Simulation summary

amorphous SiO2 surface with an OH density of 4.1 nm⁻², MoO2Cl2 adsorbed on a full inhibitor layer of pinacolborane (bound by HBpin + H* → BC6H12O2* + H2; 2.8 per nm²), less one molecule per cell,, supercell area 1.45 nm², p_gas = 10 Pa | transition-state theory on optB88-vdW//r2SCAN+rVV10 (remark: not checked against measurements; one patch of a glass that a learned potential made; the slab has a lower form; with estimated vibrations) | log10 of the equilibrium fractional coverage by the intact molecule at 400 °C, ignoring reactions -7.5
clean tungsten (110) surface, (diisopropylamino)silane adsorbed on a full inhibitor layer of butanethiol (bound by BuSH → C4H9* + S* + ½ H2; 2.7 per nm²), less one molecule per cell,, supercell area 1.48 nm², p_gas = 10 Pa | transition-state theory on r2SCAN+rVV10 (remark: not checked against measurements; with estimated vibrations) | log10 of the equilibrium fractional coverage by the intact molecule at 250 °C, ignoring reactions 0.0
amorphous Si3N4 with 4.3 NH2 and 4.3 NH per nm², tricarbonyl(trimethylenemethane)ruthenium adsorbed on a full inhibitor layer of trichloro(propyl)silane (bound by Si(nPr)Cl3 + H* → SiC3H7Cl2* + HCl; 2.6 per nm²), 1.16 nm² cell, gas at 10 Pa | transition-state theory on r2SCAN+rVV10 (remark: not checked against measurements; one patch of a glass that a learned potential made; the slab has a lower form; with estimated vibrations) | log10 of the equilibrium fractional coverage by the intact molecule at 250 °C, ignoring reactions -8.5